Computed values

- L21 Co2MnGa, W-for-Mn substitution (W_Mn), 1-in-8 replacement: r2SCAN substitution energy 0.00 eV